1. Ru(0001) slab with an ordered (2×2) overlayer of O adatoms in threefold hcp positions (¼ monolayer), surface Ru atom (bonded to O and 9 Ru, and to Zn of the adsorbate; 1.1 Å below the adsorbate-free surface's top heavy atom; one of 3 alike) beside reacted ZnMe2 (split into CH3Zn (on Ru) and CH3 (on Ru)), coverage 0.99 × 10¹⁴ cm⁻²: r²SCAN on r²SCAN+rVV10 geometries (remark: other products may be lower) Bader effective charge of ruthenium in the ground state 0.17 e, q_Bader(Ru) with the core hole (hole charge included) -0.13 e